compound  space group  functional  result
MgAg8In2  C2/m, No. 12  r2SCAN meta-GGA  nearest-neighbour Ag–In distance 2.87 Å; shortest Ag–Ag bond length 2.89 Å; nearest-neighbour Mg–Ag distance 2.91 Å
SrRuO4Cl  P-1, No. 2  r2SCAN meta-GGA  nearest-neighbour Ru–O distance 1.70 Å; nearest-neighbour Sr–O distance 2.60 Å; nearest-neighbour Sr–Cl distance 2.93 Å
La3Cu2Ge4  C2/m  r2SCAN meta-GGA  nearest-neighbour Cu–Ge distance 2.38 Å; nearest-neighbour La–Cu distance 3.17 Å; nearest-neighbour La–Ge distance 3.22 Å
LaNiRhAs2  P4/nmm  r2SCAN meta-GGA  nearest-neighbour Ni–As distance 2.39 Å; nearest-neighbour Rh–As distance 2.54 Å; nearest-neighbour La–As distance 3.18 Å
Ba2SnRuO6  Fm-3m  r2SCAN meta-GGA  nearest-neighbour Ru–O distance 2.02 Å; nearest-neighbour Sn–O distance 2.06 Å; nearest-neighbour Ba–O distance 2.89 Å
LaInGe2  P4_2mc, No. 105  r2SCAN meta-GGA  shortest Ge–Ge bond length 2.78 Å; nearest-neighbour In–Ge distance 2.90 Å; nearest-neighbour La–Ge distance 3.17 Å
ZrMnSb  Pnma, No. 62  r2SCAN meta-GGA  nearest-neighbour Mn–Sb distance 2.68 Å; nearest-neighbour Zr–Sb distance 2.93 Å
C12H15ClN4O3  P-1, No. 2  r2SCAN+rVV10  nearest-neighbour H–O distance 0.98 Å; nearest-neighbour H–N distance 1.02 Å; nearest-neighbour C–H distance 1.08 Å; nearest-neighbour C–O distance 1.25 Å; nearest-neighbour C–N distance 1.29 Å; shortest C–C bond length 1.37 Å
Ti3Se  I-4, No. 82  r2SCAN meta-GGA  nearest-neighbour Ti–Se distance 2.56 Å
Cs2Au2PaTe4  C2/m  r2SCAN+rVV10  nearest-neighbour Au–Te distance 2.68 Å; nearest-neighbour Pa–Te distance 3.14 Å; nearest-neighbour Cs–Te distance 3.83 Å
Zr6IrAu  I4/mmm, No. 139  r2SCAN meta-GGA  nearest-neighbour Zr–Au distance 2.89 Å; nearest-neighbour Zr–Ir distance 2.89 Å; shortest Zr–Zr bond length 3.12 Å
Sn3Te4  C2/m, No. 12  r2SCAN+rVV10  nearest-neighbour Sn–Te distance 2.96 Å
Mn3Ni2RhP3  Amm2, No. 38  r2SCAN meta-GGA  nearest-neighbour Ni–P distance 2.25 Å; nearest-neighbour Mn–P distance 2.31 Å; nearest-neighbour Rh–P distance 2.35 Å
Y5Ni2Sn  I4/mcm, No. 140  r2SCAN meta-GGA  shortest Ni–Ni bond length 2.77 Å; nearest-neighbour Y–Ni distance 2.87 Å; nearest-neighbour Y–Sn distance 3.27 Å
RbHSO4  Pc  r2SCAN meta-GGA  nearest-neighbour H–O distance 0.99 Å; nearest-neighbour S–O distance 1.45 Å; nearest-neighbour Rb–O distance 2.90 Å
Sr2Pt3CuSi4  P-4m2, No. 115  r2SCAN meta-GGA  nearest-neighbour Pt–Si distance 2.46 Å; nearest-neighbour Cu–Si distance 2.47 Å; nearest-neighbour Sr–Si distance 3.27 Å
Rb4HgCl6  R-3c  r2SCAN+rVV10  nearest-neighbour Hg–Cl distance 2.70 Å; nearest-neighbour Rb–Cl distance 3.20 Å
Cs2BaPaSe4  P2/m  r2SCAN+rVV10  nearest-neighbour Pa–Se distance 2.84 Å; nearest-neighbour Ba–Se distance 3.21 Å; nearest-neighbour Cs–Se distance 3.53 Å
La4BiSeS2  P2/m  r2SCAN+rVV10  nearest-neighbour La–S distance 2.92 Å; nearest-neighbour La–Se distance 3.12 Å; nearest-neighbour La–Bi distance 3.20 Å
Rb3CrPu2Te6  C2/m  r2SCAN+rVV10  nearest-neighbour Cr–Te distance 2.86 Å; nearest-neighbour Pu–Te distance 3.13 Å; nearest-neighbour Rb–Te distance 3.57 Å
Ca2BiTaO6  P2_1/m, No. 11  r2SCAN meta-GGA  nearest-neighbour Ta–O distance 1.97 Å; nearest-neighbour Bi–O distance 2.22 Å; nearest-neighbour Ca–O distance 2.22 Å
Mn3Ge2  R-3m, No. 166  r2SCAN meta-GGA  nearest-neighbour Mn–Ge distance 2.53 Å
ordered Mg3In0.75Al0.25  P4/mmm, No. 123  r2SCAN meta-GGA  nearest-neighbour Mg–Al distance 3.08 Å; shortest Mg–Mg bond length 3.08 Å; nearest-neighbour Mg–In distance 3.14 Å
ordered MgI1.5Br0.5  C2/m, No. 12  r2SCAN+rVV10  nearest-neighbour Mg–Br distance 2.70 Å; nearest-neighbour Mg–I distance 2.87 Å
elpasolite Cs2KCeF6  -  r2SCAN+U  nearest-neighbour Ce–F distance 2.29 Å; nearest-neighbour K–F distance 2.54 Å; nearest-neighbour Cs–F distance 3.42 Å
SrCuMg30O32  P4/mmm, No. 123  r2SCAN+U  nearest-neighbour Cu–O distance 1.91 Å; nearest-neighbour Mg–O distance 1.96 Å; nearest-neighbour Sr–O distance 2.30 Å
Li2PbMnI6  R3, No. 146  r2SCAN+U+rVV10  nearest-neighbour Mn–I distance 2.90 Å; nearest-neighbour Li–I distance 2.91 Å; nearest-neighbour Pb–I distance 3.17 Å
CsFeP4O12  P21  r2SCAN+U  nearest-neighbour P–O distance 1.46 Å; nearest-neighbour Fe–O distance 1.98 Å; nearest-neighbour Cs–O distance 2.93 Å
K2AuH5  I4mm, No. 107  r2SCAN meta-GGA  nearest-neighbour Au–H distance 1.64 Å; nearest-neighbour K–H distance 2.84 Å
CaCuCrSe3  P2_1/m, No. 11  r2SCAN meta-GGA  nearest-neighbour Cu–Se distance 2.42 Å; nearest-neighbour Cr–Se distance 2.54 Å; nearest-neighbour Ca–Se distance 3.00 Å
Pd6AuBi3  C2/m, No. 12  r2SCAN meta-GGA  nearest-neighbour Pd–Au distance 2.73 Å; nearest-neighbour Pd–Bi distance 2.79 Å
Cs2RbUCl6  Pmmn, No. 59  r2SCAN+U  nearest-neighbour U–Cl distance 2.75 Å; nearest-neighbour Rb–Cl distance 3.19 Å; nearest-neighbour Cs–Cl distance 3.49 Å